DFT results

* Fe2Rh5Pt (I4/mmm, #139): optB86b-vdW (remark: doubtful: it includes the strain energy of another functional's geometry) formation energy -0.07 eV/atom
* NbMoCr2N2 (P4mm): SevenNet-l3i5 (machine-learned potential) formation energy -0.48 eV/atom
* HfCrNi6 (Pmm2): GGA-PBEsol formation energy -0.23 eV/atom
* Mn2CoGa (P4/mmm, #123): GGA-PBEsol formation energy -0.05 eV/atom
* MgMo5S8 (F-43m, #216): AM05 formation energy -0.57 eV/atom
* CdHgZn2Te4 (Amm2, #38), Cm order with 46% unlike pairs: GGA-PBEsol formation energy -0.31 eV/atom
* CoGeF4 (Pmn21, #31): GGA-PBEsol formation energy -1.74 eV/atom
* TaMo3S7Se (Cm, #8): r2SCAN+D3(BJ) formation energy -1.08 eV/atom
* ordered NiSi1.5Ge0.5 (Pn-3m, #224): MS-PBEl (remark: doubtful: it includes the strain energy of another functional's geometry) formation energy -0.24 eV/atom
* Ta5VAg2 (P-4m2, #115): r²SCAN formation energy 0.26 eV/atom
* GaSbAl4N2P4 (Cm, #8): rSCAN (remark: doubtful: it includes the strain energy of another functional's geometry) formation energy -0.58 eV/atom
* Ba2PdAg3Ga4 (P-4m2, #115): GGA-PBEsol formation energy -0.39 eV/atom